Calculated properties

At the PBE level, MgHfO3 (R-3) (remark: doubtful) shows a hole mass (harmonic mean over directions) of 2.442 m_e.

According to PBEsol, Cu3In2AlO6 (C2/m) (+1.5% biaxial strain in the (010) plane) (remark: doubtful) has a hole mass (harmonic mean over directions) of 1.291 m_e.

At the PBE+D3 level, GaB<sub>4</sub>P<sub>5</sub> (Cm, monoclinic) (remark: doubtful) shows a hole mass (harmonic mean over directions) of 0.317 m_e.

According to rev-vdW-DF2, Hf3N2O3 (Cmcm) (+2.25% uniaxial strain along [001], other dimensions held) has a hole mass (harmonic mean over directions) of 0.989 m_e.

According to rev-vdW-DF2, Ge<sub>2</sub>SbScTe<sub>5</sub> (P3m1, trigonal) has a hole mass (harmonic mean over directions) of 0.122 m_e.

According to LAK, Cu2InGaO4 (C2/m) (remark: doubtful) has a hole mass (harmonic mean over directions) of 2.968 m_e.

At the PBEsol level, tetragonal BaTiO<sub>3</sub> (-3% uniaxial strain along [001]) shows a hole mass (harmonic mean over directions) of 1.167 m_e.

According to LAK, Pb2BiTaS6 (C2/m) has a hole mass (harmonic mean over directions) of 0.490 m_e.

At the GLLB-SC level, InAl3N4 (P3m1) (at 10 GPa) shows a hole mass (harmonic mean over directions) of 0.727 m_e.

According to optB88-vdW, WMoO6 (Pm) (+3.6% biaxial strain in the (001) plane) (remark: doubtful) has a hole mass (harmonic mean over directions) of 2.308 m_e.

At the GLLB-SC level, In<sub>2</sub>AlP<sub>3</sub> (P3m1, trigonal) (+0.8% uniaxial strain along [0001]) shows a hole mass (harmonic mean over directions) of 0.252 m_e.

At the PBE level, SnSi<sub>4</sub>C<sub>5</sub> (I-4m2, tetragonal) (remark: doubtful) shows a hole mass (harmonic mean over directions) of 0.519 m_e.

According to LDA, ferroelectric orthorhombic ZrO<sub>2</sub> (+2% biaxial strain in the (100) plane, other dimensions held) has a hole mass (harmonic mean over directions) of 1.732 m_e.

At the PBE level, Ga<sub>4</sub>AlP<sub>5</sub> (I-4, tetragonal) shows a hole mass (harmonic mean over directions) of 0.239 m_e.

According to GLLB-SC, ScNaF<sub>4</sub> (R-3m, rhombohedral) (+2.4% uniaxial strain along [0001], other dimensions held) (remark: doubtful) has a hole mass (harmonic mean over directions) of 1.970 m_e.

According to PBE, Al<sub>3</sub>PAsSb (P3m1, trigonal) (at 6 GPa) (remark: doubtful: the gap is so narrow that the bands may be inverted) has a hole mass (harmonic mean over directions) of 0.260 m_e.

At the PBEsol level, MgCd3Sn4O8 (P3m1) shows a hole mass (harmonic mean over directions) of 0.922 m_e.

At the revPBE+SOC level, Ag<sub>2</sub>ClI (P3m1, trigonal) shows a hole mass (harmonic mean over directions) of 0.448 m_e.

At the PBE level, InB<sub>2</sub>AlP<sub>4</sub> (Amm2, orthorhombic) (+1% uniaxial strain along [001]) shows a hole mass (harmonic mean over directions) of 0.279 m_e, an energy relative to the unstrained cell of 0.884 meV/atom and a uniaxial stress, positive in tension of 1.706 GPa.

At the GLLB-SC level, Li<sub>8</sub>SiGeO<sub>8</sub> (Amm2, orthorhombic) (+1.6% uniaxial strain along [010], other dimensions held) (remark: doubtful) shows a hole mass (harmonic mean over directions) of 3.578 m_e.

According to PBEsol, InGaAl₂O₆ (Cm, #8) (-0.75% (010) biaxial strain) has a hole mass (harmonic mean over directions) of 3.089 m_e, an energy relative to the unstrained cell of 1.464 meV/atom and a mean in-plane stress, positive in tension of -2.583 GPa.

At the PBEsol level, GaAlB<sub>3</sub>N<sub>5</sub> (R3m, rhombohedral) (-1.5% biaxial strain in the (11-20) plane) shows a hole mass (harmonic mean over directions) of 0.985 m_e, an energy relative to the unstrained cell of 7.513 meV/atom and a mean in-plane stress, positive in tension of -10.21 GPa.

According to PBE, Ga<sub>3</sub>Sc<sub>2</sub>InN<sub>6</sub> (P3m1, trigonal) has a hole mass (harmonic mean over directions) of 0.616 m_e.

At the rSCAN level, tetragonal K2SnCl6 (P4/mnc) (-1.5% uniaxial strain along [001]) (remark: doubtful) shows a hole mass (harmonic mean over directions) of 1.525 m_e.

According to PBE, TlScTi<sub>2</sub>S<sub>6</sub> (Pmm2, orthorhombic) has a hole mass (harmonic mean over directions) of 0.661 m_e.

According to PBEsol, AgCrS<sub>2</sub> (R3m, rhombohedral) (-0.75% uniaxial strain along [1-100]) (remark: doubtful) has a hole mass (harmonic mean over directions) of 0.830 m_e.

According to PBEsol, cubic AlLaO3 (Pm-3m) (+3% uniaxial strain along [110], other dimensions held) has a hole mass (harmonic mean over directions) of 0.921 m_e, an energy relative to the unstrained cell of 11.03 meV/atom and a uniaxial stress, positive in tension of 11.03 GPa.

According to PBEsol, Si<sub>2</sub>CN<sub>4</sub> (Aea2, orthorhombic) (+1% biaxial strain in the (001) plane) (remark: doubtful) has a hole mass (harmonic mean over directions) of 1.905 m_e.

At the mBJ level, Mg<sub>3</sub>ZnSn<sub>2</sub>O<sub>8</sub> (R-3m, rhombohedral) (remark: doubtful) shows a hole mass (harmonic mean over directions) of 2.190 m_e.

At the rev-vdW-DF2 level, B<sub>2</sub>S<sub>3</sub> (R-3c, rhombohedral) shows a hole mass (harmonic mean over directions) of 0.555 m_e.

According to GLLB-SC, TiSi<sub>2</sub>GeO<sub>8</sub> (P-1, triclinic) (at 12 GPa) has a hole mass (harmonic mean over directions) of 1.567 m_e.

At the PBE+D3(BJ) level, ZnAl<sub>2</sub>SiO<sub>6</sub> (P-3m1, trigonal) (at 4.5 GPa) shows a hole mass (harmonic mean over directions) of 1.368 m_e.